Computed values

With r2SCAN+rVV10, we obtain for rhombohedral BiSbTe₂S (space group R3m, #160) an electron effective mass of 0.13 mₑ.